Calculated properties

When the (10-1) surface of Ca3Si2O7 in P21/c (ending in O over O, Ca and SiO) is calculated with r2SCAN, the change in distance of the outermost O atoms from the slab midplane on relaxation is 0.04 Å.

We ran HSE06 on the (100) surface of CuAs2 in P21/c (ending in Cu over As, from the bulk band edges) and found that its CBM depth below vacuum is 3.46 eV.